DFT results

r²SCAN+rVV10 predicts that monoclinic LiAlV2S6 (C2) has a net spin moment of 0.00 Bohr magnetons per atom.